Simulation summary

Compound, Symmetry, Theory, Remark, Formation energy per atom [eV per atom]
Au9InSn2, P2, PBEsol, -, -0.1
Ge2BiSbTe5, "R3m, No. 160", LDA, doubtful: it includes the strain energy of another functional's geometry, -0.1
Li3CaMnAs3, R-3, PBEsol, doubtful: it includes the strain energy of another functional's geometry, -0.5
PbCuO2, "P4mm, No. 99", r2SCAN+rVV10, doubtful: it includes the strain energy of another functional's geometry, -1.0
VZr3Hf2N6, "P3m1, No. 156", PBE, -, -1.5
Ti2CS2, "I4/mmm, No. 139", rVV10, -, -0.8
Ti3HfSi3Ge, "Pm, No. 6", PBEsol, -, -0.8
TaTi, "P-6m2, No. 187", PET-MAD-S 1.6 (machine-learned potential), -, 0.1